DFT results

triclinic OsTe2Cl12 (No. 2); HSE; calculated band gap: 1.36 eV